compound	space group	functional	result
sodium tetratitanate (Na₂Ti₄O₉)	C2/m, no. 12	DFT-r2SCAN	volume 11.6 Å³/atom
BaLaPd₄GeSi₃(106) surface	P4/nmm, no. 129	DFT-PBEsol	E_surf 1.06 J/m²